Calculated properties

CuCdScS₃ [Cm]; LDA; mean electron effective mass 0.32 m_e
LuAgSSe [R3̄m]; GGA-PBEsol; static dielectric constant 21.7